DFT results

| Crystal | Space group | Theory | Result |
|---|---|---|---|
| CsLiIn2Cl8 (cesium lithium indium chloride) | #148 | r2SCAN+rVV10 | magnitude of the Li quadrupole coupling constant 0.0054 MHz; highest Li NQR frequency 0.0027 MHz; Vzz(In) 1.88 ×10²¹ V/m²; indium electric field gradient (EFG) asymmetry parameter 0.00; magnitude of the In quadrupole coupling constant 35.1 MHz; highest In NQR frequency 5.85 MHz |
| Zr5Bi3N (zirconium bismuth nitride) | #193 | r²SCAN | magnitude of the N quadrupole coupling constant 0.194 MHz; highest N NQR frequency 0.145 MHz |
| Na2HfWO6 (sodium hafnium tungsten oxide) | #148 | r²SCAN | magnitude of the Hf quadrupole coupling constant 238 MHz; highest Hf NQR frequency 51.0 MHz; Vzz(W) 1.25 ×10²¹ V/m²; tungsten electric field gradient (EFG) asymmetry parameter 0.00; Vzz(O) 1.74 ×10²¹ V/m²; oxygen electric field gradient (EFG) asymmetry parameter 0.34 |
| CaSc2Ga6 intermetallic | #71 | r²SCAN | magnitude of the Sc quadrupole coupling constant 17.3 MHz; highest Sc NQR frequency 3.64 MHz |
| BaLuCuSe2S | #63 | r²SCAN | magnitude of the Lu quadrupole coupling constant 222 MHz; highest Lu NQR frequency 43.0 MHz; Vzz(Cu) 0.30 ×10²¹ V/m²; copper electric field gradient (EFG) asymmetry parameter 0.72; magnitude of the Cu quadrupole coupling constant 1.62 MHz; highest Cu NQR frequency 0.877 MHz |
| BaPdZn3 intermetallic | #63 | r²SCAN | magnitude of the Pd quadrupole coupling constant 144 MHz; highest Pd NQR frequency 42.2 MHz |
| Ca2Zn4InGe3 | P-4m2 | r²SCAN | magnitude of the In quadrupole coupling constant 278 MHz; highest In NQR frequency 46.3 MHz |
| Ca2Zn4In3Al intermetallic | #115 | r²SCAN | magnitude of the Al quadrupole coupling constant 5.15 MHz; highest Al NQR frequency 1.55 MHz |